DFT results

| Crystal | Space group | System | Method | Result |
|---|---|---|---|---|
| MoRuN2 | No. 194 | neutral vacancy on the Mo sublattice, calculated in a cell of 32 atoms | rSCAN | density of states within about 0.4 eV of the Fermi energy 0.676 states/eV per atom |
| CrTiHfN3 | No. 44 | - | PBE | density of states within about 0.4 eV of the Fermi energy 0.375 states/eV per atom; spin polarization near EF -13.75 %; maximum local spin moment 2.371 Bohr magnetons |